First-principles data

Cr6AlGa2C3 (C2/m) by MACE-MPA-0 (machine-learned potential) => shear modulus (Hill average) 92.69 GPa, Young's modulus (Hill average) 240.0 GPa, highest zone-centre vibration of the computed cell 587.4 cm⁻¹, energy of mixing from Cr2AlC and Cr2GaC in the R-3m structure -1.857 meV/atom, Poisson's ratio (Hill average) 0.294, longitudinal speed of sound in a polycrystal 7.033 km/s
BaSrCa2As2O (I4mm) by MACE-MPA-0 (machine-learned potential) => shear modulus (Hill average) 29.68 GPa, Young's modulus (Hill average) 72.60 GPa, elastic constant C11 92.27 GPa, elastic constant C12 31.95 GPa, elastic constant C13 19.96 GPa, elastic constant C33 70.89 GPa